First-principles data

According to r2SCAN meta-GGA, the V_Nb–Cl complex in niobium mononitride (space group P-6m2) (Cl next to 6 N and 8 Nb) has a shortest chlorine-nitrogen distance of 2.41 Å, a shortest chlorine-niobium distance of 2.55 Å and an off-centre distance of chlorine from the closest ideal niobium site (vacated) of 0.24 Å.